Calculated properties

1. baddeleyite (zirconia), C$_\text{O}$-Sr$_\text{Zr}$ associate, charge +1, spin 1/2, on the O site with 3 Zr at a mean 2.09 Å, about C1 symmetry, nucleus: Zr with 7 O at 2.02 to 2.42 Å and 1 C at 2.77 Å, 2.77 Å from the atom with the most spin: PBEsol on HSE06 geometries (remark: this charge is never the stable one; the isotropic part is numerically unsure by about 3 MHz; the isotropic part lacks core polarization) a$_{iso}$(⁹¹Zr) 3.78 MHz
2. HfZrO4 (Pc), Ta on Hf's site next to interstitial O, polar orthorhombic phase, Hf and Zr in alternate (001) planes, charge -2, spin 1/2, about C1 symmetry, nucleus: Zr with 7 O at 2.03 to 2.30 Å, 3.42 Å from the atom with the most spin: HSE06 (remark: hardly checked against measurements for such a metal; the isotropic part is numerically unsure by about 3 MHz; the isotropic part lacks core polarization) a$_{iso}$(⁹¹Zr) -3.44 MHz